First-principles data

## orthorhombic SrGa$_{4}$Se$_{7}$ (space group Pmn2$_{1}$)
perturbation theory (r²SCAN) results
optical dielectric constant (AMSET input): 6.3

## monoclinic ZnAs$_{2}$ (space group P2$_{1}$/c)
perturbation theory (r²SCAN) results
optical dielectric constant (AMSET input): 11.4

## monoclinic Zn$_{2}$Ni$_{3}$O$_{8}$ (space group C2/m)
perturbation theory (r²SCAN+U) results
optical dielectric constant (AMSET input): 8.9

## hexagonal ordered W$_{0.875}$Mo$_{0.125}$Se$_{2}$ (space group P-6m2)
perturbation theory (r²SCAN) results
optical dielectric constant (AMSET input): 11.9

## triclinic Cu$_{2}$Cd$_{3}$(AsO$_{4}$)$_{4}$ (space group P1)
perturbation theory (r²SCAN+U) results
optical dielectric constant (AMSET input): 4.4

## orthorhombic ZrSnO$_{4}$ (space group Cmmm)
perturbation theory (r²SCAN) results
optical dielectric constant (AMSET input): 4.3

## triclinic Sr$_{4}$ZrN$_{4}$ (space group P-1)
perturbation theory (r²SCAN) results
optical dielectric constant (AMSET input): 5.6

## hexagonal NaNbSe$_{2}$ (space group P6$_{3}$/mmc)
perturbation theory (r²SCAN) results
optical dielectric constant (AMSET input): 11.6

## tetragonal ordered Mg$_{0.5}$Cd$_{0.5}$Te (space group I-42d), temperature: 600, bands: hse06, carriers: electrons, doping: 19
perturbation theory (r²SCAN) results
optical dielectric constant (AMSET input): 6.0

## rhombohedral LuBiTe$_{3}$ (space group R3m)
perturbation theory (r²SCAN) results
optical dielectric constant (AMSET input): 13.4

## orthorhombic LiGaS$_{2}$ (space group Pna2$_{1}$)
perturbation theory (r²SCAN) results
optical dielectric constant (AMSET input): 4.5

## rhombohedral LaPaS$_{4}$ (space group R-3m)
perturbation theory (r²SCAN) results
optical dielectric constant (AMSET input): 8.7

## cubic ordered Hg$_{0.25}$Cd$_{0.75}$S (space group P-43m)
perturbation theory (r²SCAN) results
optical dielectric constant (AMSET input): 6.3

## monoclinic MgBe$_{2}$Te$_{3}$ (space group Cc)
perturbation theory (r²SCAN) results
optical dielectric constant (AMSET input): 6.3

## monoclinic ordered ZnSnSb$_{0.5}$P$_{1.5}$ (space group C2)
perturbation theory (r²SCAN) results
optical dielectric constant (AMSET input): 12.3

## Bi2Ge3O9 (space group P63/m)
perturbation theory (r²SCAN) results
optical dielectric constant (AMSET input): 3.7

## Mg2CdZn2Se5 (space group C2), temperature: 900, bands: hse06, carriers: electrons, doping: 19
perturbation theory (r²SCAN) results
optical dielectric constant (AMSET input): 5.4

## tetragonal Li$_{2}$MgHfS$_{4}$ (space group I-4m2)
perturbation theory (r²SCAN) results
optical dielectric constant (AMSET input): 6.5

## Ga7AlSb8 (space group F-43m)
perturbation theory (r²SCAN) results
optical dielectric constant (AMSET input): 14.4

## cubic ordered GaSb$_{0.25}$As$_{0.75}$ (space group P-43m)
perturbation theory (r²SCAN) results
optical dielectric constant (AMSET input): 13.0

## BaGa2SiSe6 (space group P1)
perturbation theory (r²SCAN) results
optical dielectric constant (AMSET input): 6.2

## gahnite (ZnAl$_{2}$O$_{4}$)
perturbation theory (r²SCAN) results
optical dielectric constant (AMSET input): 3.2

## orthorhombic Hg$_{2}$BeTe$_{3}$ (space group Cmc2$_{1}$)
perturbation theory (r²SCAN) results
optical dielectric constant (AMSET input): 10.2

## SrLi₂SiTe₄ (space group I-42m, no. 121)
perturbation theory (r²SCAN) results
optical dielectric constant (AMSET input): 6.3

## tetragonal Ga$_{2}$TeSe$_{2}$ (space group I4$_{1}$md), temperature: 900, bands: hse06, carriers: electrons, doping: 19
perturbation theory (r²SCAN) results
optical dielectric constant (AMSET input): 6.4

## tetragonal AgAl$_{5}$Te$_{8}$ (space group P-42m)
perturbation theory (r²SCAN) results
optical dielectric constant (AMSET input): 7.3

## cubic BiRhTe (space group P2$_{1}$3)
perturbation theory (r²SCAN) results
optical dielectric constant (AMSET input): 32.4

## karrooite (MgTi2O5) (space group Cmcm)
perturbation theory (r²SCAN+U) results
optical dielectric constant (AMSET input): 4.6

## InSb3Se6 (space group R3m)
perturbation theory (r²SCAN) results
optical dielectric constant (AMSET input): 18.2

## Ca3SbN (space group Pm-3m)
perturbation theory (r²SCAN) results
optical dielectric constant (AMSET input): 8.6

## AgMg2InSe4 (space group Pmn21), temperature: 600, bands: hse06, carriers: electrons, doping: 19
perturbation theory (r²SCAN) results
optical dielectric constant (AMSET input): 5.5

## tetragonal Ga$_{4}$SnSb$_{2}$Te (space group I-42m)
perturbation theory (r²SCAN) results
optical dielectric constant (AMSET input): 16.1